crystal, space group, case, method, remark, result, observed
tetragonal MgCoPt₂, P4/mmm, -, r²SCAN, -, average volume per atom 14.4 Å^3/atom, -
monoclinic KMg₃Pd(AsO₄)₃, C2/c, -, r²SCAN, -, enthalpy of formation -1.96 eV per atom, -
orthorhombic Mo₂IrPt, Pmma, -, r²SCAN, -, average volume per atom 14.9 Å^3/atom, -
Co3Be2Al, P-3m1, -, r²SCAN, -, transport spin polarization (negative if minority spins dominate) 0.00 %; min. plasma freq. over all directions 5.16 eV; ω_p (maximum over directions) 5.70 eV; ρλ figure of merit 8.0 10⁻¹⁶ Ω m²; minimum ρλ over the transport axes 7.5 10⁻¹⁶ Ω m²; resistivity scaling figure of merit ρ_0 × λ (worst axis) 9.3 10⁻¹⁶ Ω m², -
rhombohedral LuAlSeS₂, R3m, -, HSE06, -, calculated band gap 3.03 eV, -
CrSi2-type niobium digermanide, -, (11-20)-oriented surface, r2SCAN+rVV10, -, surface energy 1.90 J m⁻², -
monoclinic Cu₂Al₂Si₅Se₈S₂, C2, -, r2SCAN+rVV10, -, average volume per atom 23.8 Å^3/atom, -
rhombohedral CuVO₃, R3c, -, r2SCAN+U, -, density ρ 5.51 g/cm^3; decomposition energy (negative if stable) 74 meV/atom; total DOS at the Fermi energy 0.15 per eV per atom, -
CsK2Sb, F-43m, -, HSE06+D3, -, calculated band gap 1.31 eV, "CsK2Sb (cubic, AlCu2Mn type, Fm-3m): band gap = 1.0 eV (p-type)"
orthorhombic HfAu, Cmcm, -, r²SCAN, -, enthalpy of formation -0.51 eV per atom, -
delta-manganese(II) orthogermanate, -, -, r2SCAN+U, -, density ρ 5.66 g/cm^3; decomposition energy (negative if stable) 17 meV/atom, "density = 5.68 g/cm³ (δ, Sr2PbO4 type, X-ray density)"
K3Sr2Ca2Bi3F20, Amm2, -, r²SCAN, -, density ρ 4.89 g/cm^3; cohesive energy 4.50 eV per atom, -
Lu6YO9(OH)3, P-6, -, HSE06, -, calculated min. direct gap 4.68 eV, -
orthorhombic WNiPt, Imm2, "(001)-oriented surface, no spin", r²SCAN, -, surface energy 2.77 J m⁻², -
Zn8Ga4TaSb3N16, P-4, -, r²SCAN, -, density ρ 6.57 g/cm^3; cohesive energy 3.87 eV per atom, -
thorutite (thorium titanate), -, -, r²SCAN, -, density ρ 6.07 g/cm^3; decomposition energy (negative if stable) 0 meV/atom; cohesive energy 7.21 eV per atom, "density = 6.08 g/cm³ (synthetic, solid-state reaction at 1610 C, X-ray diffraction)"
orthorhombic BaIrO₂, Cmcm, -, r²SCAN, -, enthalpy of formation -1.77 eV per atom, -
orthorhombic LiSbO₃ (lithium metaantimonate), Pnna, -, r2SCAN+rVV10, -, shear modulus G 72 GPa; E 180 GPa, -
Sc3Ti2Ge3, Cmcm, -, r²SCAN, the magnetic order is undecided, magnetization M 0.25 Bohr magnetons per atom, -
triclinic Gd₁₆MnSi₇O₄₀, P1, -, HSE06, -, bandgap calculated with spin–orbit coupling (SOC) 2.88 eV, -
trigonal BaAl₂Ge₂, P-3m1, -, r²SCAN, -, shear modulus G 40 GPa; E 97 GPa, -
triclinic Li₄Ag₅CuCd₄In₁₀S₂₄, P1, -, r2SCAN+rVV10, -, density ρ 4.41 g/cm^3; decomposition energy (negative if stable) 8 meV/atom; cohesive energy 3.54 eV per atom, -
hexagonal Hf₂BP, P6₃/mmc, (10-13)-oriented surface, r²SCAN, -, surface energy 2.21 J m⁻², -
monoclinic Zr₃PS₄, C2/m, -, r²SCAN, -, density ρ 3.97 g/cm^3; decomposition energy (negative if stable) 54 meV/atom; cohesive energy 5.71 eV per atom; total DOS at the Fermi energy 0.24 per eV per atom, -